Calculated properties

formula  space group  case  theory  volume [Å³ per atom]
cubic AlLiCs2Cl6  No. 225  under 1 GPa  SevenNet-l3i5+D3(BJ) (machine-learned potential)  24
monoclinic ZrSiN2O  No. 9  -  DFT (r2SCAN)  15